Task: estimate the PBE+D3(BJ) result for LiMg2(0001) surface in P63/mmc (15.1 Å thick layer) (remark: doubtful).
Answer: density of states within about 0.2 eV of the Fermi energy 0.482 states/eV per atom

Q: What does DFT (PBE) give for the (110) surface of IrNi2Cu in Pmmm (8.4 Å film)?
A: The density of states within about 0.2 eV of the Fermi energy is 1.617 states/eV per atom.

Task: estimate the r2SCAN+SOC result for SnPb2CGe2(100) surface in I-4m2 (6.2 Å thick layer).
Answer: density of states within about 0.2 eV of the Fermi energy 0.290 states/eV per atom

Q: What does DFT (PBEsol) give for WHfO4(100) surface in Pmmm (7.6 Å thick layer)?
A: The density of states within about 0.2 eV of the Fermi energy is 0.278 states/eV per atom.

Task: estimate the DFT (PBEsol) result for LaNi2As2 in I4/mmm.
Answer: density of states within about 0.2 eV of the Fermi energy 0.414 states/eV per atom

Q: What does optB88-vdW give for C54 TiGe2(010) surface (10.7 Å thick layer)?
A: The density of states within about 0.2 eV of the Fermi energy is 0.519 states/eV per atom.

Task: estimate the DFT-LDA result for the (110) surface of Fe2Ni in Cmme (4.6 Å film).
Answer: density of states within about 0.2 eV of the Fermi energy 1.300 states/eV per atom, spin polarisation near the Fermi level -39.00 % and maximum local spin moment 2.799 μB

Task: estimate the DFT (PBEsol) result for L10 CoPt(110) surface in P4/mmm (7.5 Å thick layer).
Answer: density of states within about 0.2 eV of the Fermi energy 1.440 states/eV per atom, spin polarisation near the Fermi level -65.06 % and maximum local spin moment 2.058 μB

Task: estimate the DFT (PBEsol) result for Ni2GeSi(110) surface in Pmm2 (9.0 Å thick layer).
Answer: density of states within about 0.2 eV of the Fermi energy 0.291 states/eV per atom

Task: estimate the RPBE+D3 result for the (111) surface of LaB6 in Pm-3m (11.9 Å film).
Answer: density of states within about 0.2 eV of the Fermi energy 0.124 states/eV per atom

Q: What does DFT (PBE) give for PdNiGaAl(110) surface in P4mm (6.2 Å thick layer)?
A: The density of states within about 0.2 eV of the Fermi energy is 0.456 states/eV per atom.

Q: What does DFT (PBE) give for LiGeSi(11-20) surface in R3m (5.8 Å thick layer)?
A: The density of states within about 0.2 eV of the Fermi energy is 0.267 states/eV per atom.

Q: What does DFT (PBEsol) give for the (11-20) surface of Hf2Ti2C3N in R-3m (6.3 Å film)?
A: The density of states within about 0.2 eV of the Fermi energy is 0.397 states/eV per atom.

Q: What does DFT (PBE) give for the (001) surface of ZrGe2 in Cmcm (9.4 Å film) (remark: doubtful)?
A: The density of states within about 0.2 eV of the Fermi energy is 0.357 states/eV per atom.

Task: estimate the DFT (PBEsol) result for rock-salt LaAs(110) surface in Fm-3m (19.7 Å thick layer).
Answer: density of states within about 0.2 eV of the Fermi energy 0.227 states/eV per atom

Task: estimate the DFT-LDA result for the (001) surface of rock-salt TiC in Fm-3m (4.3 Å film).
Answer: density of states within about 0.2 eV of the Fermi energy 0.220 states/eV per atom